DFT results

transition-state theory on ωB97M-V//r²SCAN+rVV10 run on a-SiO2 slab with 4.1 surface OH per nm², reaction O-H* + HfCp2Cl2 → O-Hf(C5H5)Cl2* + CpH (HfCp2Cl2 = dichlorobis(cyclopentadienyl)hafnium), A = 1.45 nm², P = 10 Pa (remark: r2SCAN+rVV10 missed its lab check on sticking probabilities; a higher saddle may lie on the way; includes a surface proton's move; one patch of a glass that a learned potential made; the adsorbed and transition states count from slightly different forms of the surface; the slab has a lower form; with estimated vibrations) finished: log10 of the site-normalized net reaction rate in s⁻¹ at 150 °C, with competing channels neglected = -6.0, log10 of the site-normalized net reaction rate in s⁻¹ at 250 °C, with competing channels neglected = -4.5, log10 of the site-normalized net reaction rate in s⁻¹ at 350 °C, with competing channels neglected = -4.3, log10 of the site-normalized net reaction rate in s⁻¹ at 450 °C, with competing channels neglected = -4.1
transition-state theory on r²SCAN+rVV10 run on amorphous HfO2 with 6.7 OH per nm², reaction Hf(NMe2)4 → HfC8H24N4(H)* (in which the surface's O-H bond parts, with what it took from the surface in brackets; Hf(NMe2)4 = tetrakis(dimethylamido)hafnium) at a full inhibitor layer of iodoethane (bound by EtI → C2H5* + I*; 1.7 per nm²), less one molecule per cell,, 1.19 nm² cell, gas at 10 Pa (remark: not checked against measurements; one patch of a glass that a learned potential made; the product can fall back, so it assumes a further step that takes 1 s; with estimated vibrations) finished: log10 of the site-normalized net reaction rate in s⁻¹ at 150 °C, with competing channels neglected = 4.1, log10 of the site-normalized net reaction rate in s⁻¹ at 250 °C, with competing channels neglected = 0.0, log10 of the site-normalized net reaction rate in s⁻¹ at 350 °C, with competing channels neglected = -3.3